Calculated properties

Crystal, Case, Method, Remark, Result
CNH2* dissociation into NH2* and C* on Mo(111), -, r2SCAN+rVV10//rev-vdW-DF2, not checked against measurements, reaction energy (each species adsorbed separately) -0.70 eV
0.25 ML O(hcp)/Ru(0001) in the (2×2) phase, "reaction SiH3(NiPr2) → SiH3* + NiPr2* (dissociative adsorption), lateral cell area of 1.01 nm²", r2SCAN+rVV10, not checked against measurements; other bonds change too, reaction energy (from the separated reactants to the product) -1.25 eV